First-principles data

(111) face of bare aluminum, ordered monolayer of the alcohol C4H10O (R-OH → RO* + ½ H2, R = butyl), coverage 4.15 molecules nm⁻², 2 per surface cell by BEEF-vdW on rev-vdW-DF2 geometries (remark: not checked against measurements) => substrate work function before coating 4.27 eV